Computed values

* amorphous InGaZnO4 with a low mass density of 5.24 g cm⁻³, In atom (neighbours O at 2.06, 2.07, 2.09 and 2.30 Å; H at 1.80 Å; nearest metal Zn at 2.98 Å; 1.8 Å from the defect) at an O vacancy holding one H (charge +1; as H on metal; the missing O was bonded to 2 In and 2 Zn; nearest metals In at 2.0 Å, Zn at 2.2 Å, In at 2.2 Å, Zn at 2.3 Å and Ga at 3.4 Å): HSE06 ΔSCF on r²SCAN geometries (remark: not checked against measurements; a learned potential made the glass; without the cell's charged background, about 0.2 eV higher per unit of positive charge) core-level In 3d binding-energy shift (relative to its element's mean in the defect-free film) -0.07 eV